Calculated properties

Within HSE06, Ni<sub>3</sub>O<sub>6</sub>Pt (R3) is found to have a net spin moment of 0.0 μB/atom.

MnO<sub>6</sub>SnSr<sub>2</sub> (I4/m) (+2.4% biaxial strain in the (001) plane) was studied in WC, where its net spin moment equals 0.3 μB/atom.

Fe<sub>3</sub>GaSi<sub>2</sub> (P6/mmm) (+0.8% biaxial strain in the (0001) plane) was studied in HSE06, where its net spin moment equals 0.0 μB/atom.

Within r²SCAN+rVV10, F<sub>4</sub>MoN<sub>2</sub> (P-1) (at 2 GPa) is found to have a net spin moment of 0.3 μB/atom.

Al<sub>3</sub>GaGe<sub>4</sub>Mn<sub>4</sub> (I4mm) was studied in PBEsol, where its net spin moment equals 0.6 μB/atom.

AuIrMnPt (Pmmm) was studied in PBEsol, where its net spin moment equals 0.0 μB/atom.

PdNi2Ga (P4/mmm) was studied in PBEsol+SOC, where its net spin moment equals 0.2 μB/atom.

Ba<sub>2</sub>LaO<sub>6</sub>Ru (P-1) (-0.5% biaxial strain in the (100) plane) was studied in TPSSh (remark: not the ground state), where its net spin moment equals 0.3 μB/atom.

Within BLYP, BFO (Pm) (remark: not the ground state) is found to have a net spin moment of 1.0 μB/atom. As measured, BiFeO3 (perovskite) has a saturation moment per atom of 0.01 μB (in a saturating field, 5 K, weak ferromagnetism of canted antiferromagnet, epitaxial film, SQUID magnetometry).

Within PBEsol, barium nickelate (Pm-3m) (remark: doubtful) is found to have a net spin moment of 0.2 μB/atom.

Within HISS, Ni9CdIn2 (P-3m1) (on the lattice of Pt9CdIn2) is found to have a net spin moment of 0.7 μB/atom.

F<sub>6</sub>MnSn (P-1) (on the lattice of CuSnF6) was studied in PBEsol, where its net spin moment equals 0.6 μB/atom.

Within LDA, AlCo<sub>4</sub>GeIn<sub>2</sub> (Pmmm) (+3% biaxial strain in the (001) plane) is found to have a net spin moment of 0.3 μB/atom.

AlCCo<sub>2</sub>Fe (P4/mmm) (+2% biaxial strain in the (100) plane, other dimensions held) was studied in HSE06, where its net spin moment equals 1.0 μB/atom.

Within LDA, AsMnSr (P4/nmm) (remark: not the ground state) is found to have a net spin moment of 0.6 μB/atom.

MgV2Cl6 (C2/m) was studied in HSE06+D3(BJ) (remark: not the ground state), where its net spin moment equals 0.7 μB/atom.

Al<sub>2</sub>FeRh<sub>3</sub> (P4/mmm) (+3% uniaxial strain along [100], other dimensions held) was studied in HISS, where its net spin moment equals 0.7 μB/atom.

Within LDA, AlF<sub>6</sub>Ni (C2/m) is found to have a net spin moment of 0.1 μB/atom.

Au<sub>2</sub>InNi (I-4m2) (on the lattice of Au2AgIn) was studied in BLYP, where its net spin moment equals 0.0 μB/atom.

Within HSE06, MnSiZn (I4/mmm) (remark: doubtful) is found to have a net spin moment of 1.2 μB/atom.

Within optB86b-vdW, Ag<sub>4</sub>AuRh (Pmmm) is found to have a net spin moment of 0.1 μB/atom.

FRuSe (P3m1) (on the lattice of RuSF) was studied in HSE06, where its net spin moment equals 0.3 μB/atom.

Within v2-sregTM, CoInSc<sub>2</sub> (P4/mmm) (-0.5% biaxial strain in the (100) plane) is found to have a net spin moment of 0.2 μB/atom.

Within PBEsol+U, nickel(II) tungstate (P2/c) (-1% biaxial strain in the (001) plane) (remark: not the ground state) is found to have a net spin moment of 0.3 μB/atom.